DFT results

Ru2WIn [Fm-3m, cubic]
functional: r2SCAN meta-GGA
density: 13.36 g/cm³
cohesive energy: 5.65 eV/atom
states at Fermi level: 0.794 per eV per atom

NbFeGa [P-62m, hexagonal]
functional: r2SCAN meta-GGA
density: 8.17 g/cm³
cohesive energy: 4.88 eV/atom
states at Fermi level: 0.488 per eV per atom